## RbBaRhF6 (#216)
r2SCAN meta-GGA results
splitting of the top two valence bands: 0.00 eV

## KGdMnSe3 (#63)
HSE06 hybrid DFT results
calculated energy band gap: 2.84 eV

## D019 WCo3 (#194)
r2SCAN meta-GGA results
remark: metallic, and in good metals electrons carry most of the heat
ratio of bulk modulus to shear modulus: 1.91
longitudinal elastic wave velocity (v_l): 5.76 km s⁻¹
v_t: 3.20 km s⁻¹
average acoustic velocity: 3.56 km s⁻¹
T_D: 469 K
minimal lattice thermal conductivity (k_min): 1.3 W/mK

## Ca2Ni3IrP4 (#115)
r2SCAN meta-GGA results
Fermi-level DOS projected onto Ca 3d orbitals (per eV per Ca atom): 0.21
Fermi-level DOS projected onto Ni 3d orbitals (per eV per Ni atom): 0.45
Fermi-level DOS projected onto Ir 5d orbitals (per eV per Ir atom): 0.52
Fermi-level DOS projected onto P 3p orbitals (per eV per P atom): 0.29

## RbPu2Cl7 (#65)
r²SCAN+rVV10 results
electron density-of-states effective mass: 7.1 m₀
effective density of states in the conduction band at 300 K: 4.7e+20 per cm³
gap to the next-higher conduction band in the same spin channel: 0.04 eV
valence band DOS mass: 22 m₀
effective density of states in the valence band at 300 K: 2.5e+21 per cm³
energy offset ΔE to the next same-spin valence band: 0.00 eV

## Ag2Au8Ge (#123)
r2SCAN meta-GGA results
Re(ε) at 633 nm: -15
imaginary relative permittivity (2nk) at 633 nm: 5.9

## LaAu4In3 (#166)
r2SCAN meta-GGA results
resistivity–mean free path product along the worst axis: 24.1 ×10⁻¹⁶ Ω m²

## Li3YBi2S6 (#12)
r²SCAN shifted to the HSE06 gap results
long-wavelength refractive index: 2.79
ion-clamped dielectric constant: 7.76
optical constant n at 589 nm: 3.05
optical anisotropy Δn in the long-wavelength limit: 0.143
birefringence Δn at 589 nm: 0.196
V-number: 8.5